Simulation summary

Ti3Mo2Pt (#65)
functional: r2SCAN
formation enthalpy: -0.5 eV per atom

BaLaS2F (#129)
functional: MS0
remark: doubtful: it includes the strain energy of another functional's geometry
formation enthalpy: -2.8 eV per atom

In4Sn4BiSb3 (#156)
functional: PBEsol
formation enthalpy: 0.0 eV per atom

TeAsCl (#186)
functional: mBEEF
remark: doubtful: it includes the strain energy of another functional's geometry
formation enthalpy: -0.4 eV per atom

In2AlGaSe4 (#1)
functional: HSE06
remark: doubtful: it includes the strain energy of another functional's geometry
formation enthalpy: -0.7 eV per atom

SrPdZnSn2 (#129)
functional: PBEsol
formation enthalpy: -0.6 eV per atom

RuRh7Pt4 (#164)
functional: AM05
formation enthalpy: 0.0 eV per atom

Sc4In4Te3Se5 (#8)
functional: r2SCAN
formation enthalpy: -1.2 eV per atom

NiSiP2 (#156)
functional: HSE06
remark: doubtful: it includes the strain energy of another functional's geometry
formation enthalpy: -0.2 eV per atom

VMoNi14 (Imm2)
functional: r2SCAN
formation enthalpy: 0.0 eV per atom

GaGe2Sb (#122)
functional: PBEsol+D3(BJ)
remark: doubtful: it includes the strain energy of another functional's geometry
formation enthalpy: 0.1 eV per atom

Cd2TaNbO7 (#8)
functional: WC
remark: doubtful: it includes the strain energy of another functional's geometry
formation enthalpy: -2.2 eV per atom

FeOsAl4 (#26)
functional: PET-OMat-S (machine-learned potential)
formation enthalpy: -0.4 eV per atom

Ta7NbAu4 (I4mm)
functional: r2SCAN
formation enthalpy: -0.1 eV per atom

Hf3Pt2NiAl3 (P-62m)
functional: PET-OMat-S (machine-learned potential)
formation enthalpy: -0.9 eV per atom

Cu4In4Se7S (Imm2)
functional: PBEsol
formation enthalpy: -0.4 eV per atom

In3AlSb2As2 (Amm2)
functional: PBEsol+D3(BJ)
remark: doubtful: it includes the strain energy of another functional's geometry
formation enthalpy: -0.1 eV per atom

AgNO3 (#18)
functional: LDA
remark: doubtful: it includes the strain energy of another functional's geometry
formation enthalpy: -0.5 eV per atom
experiment: AgNO3 (Pbca): formation enthalpy = -120.7 kJ/mol (298 K)

NaClF2 (#166)
functional: LDA
remark: doubtful: it includes the strain energy of another functional's geometry
formation enthalpy: -1.8 eV per atom

Ti2RuNiGe2 (#31)
functional: HSE06
remark: doubtful: it includes the strain energy of another functional's geometry
formation enthalpy: -0.7 eV per atom

Hf2Au3Cu (#99)
functional: PET-MAD-S 1.6 (machine-learned potential)
formation enthalpy: -0.5 eV per atom

Cu2HgSiSeSTe2 (#8)
functional: PET-MAD-S 1.6 (machine-learned potential)
formation enthalpy: -0.3 eV per atom

Hf2TiMoSi2 (#11)
functional: r2SCAN
formation enthalpy: -0.8 eV per atom

SmRu2Ge2 (I4/mmm)
functional: PET-OMat-S (machine-learned potential)
formation enthalpy: -0.6 eV per atom

MgZrPd2 (#225)
functional: HSE06
remark: doubtful: it includes the strain energy of another functional's geometry
formation enthalpy: -0.8 eV per atom

ScNbCo2Sb2 (#31)
functional: HSE06
formation enthalpy: -0.6 eV per atom

Ca2AuGe2 (#12)
functional: vdW-DF3-opt1
remark: doubtful: it includes the strain energy of another functional's geometry
formation enthalpy: -0.8 eV per atom

GeSeTe (#11)
functional: HSE06
remark: doubtful: it includes the strain energy of another functional's geometry
formation enthalpy: -0.1 eV per atom

MgSc2Br6 (#12), 2D sheet, 1L
functional: rVV10
formation enthalpy: -1.7 eV per atom

MgGeO3 (#11), 2D sheet, 1L
functional: MACE-MPA-0+D3(BJ) (machine-learned potential)
formation enthalpy: -2.3 eV per atom

Ti2V2C3 (#12)
functional: HSE06
remark: doubtful: it includes the strain energy of another functional's geometry
formation enthalpy: -0.9 eV per atom

HgBi2 (#164)
functional: HSE06
remark: doubtful: it includes the strain energy of another functional's geometry
formation enthalpy: 0.0 eV per atom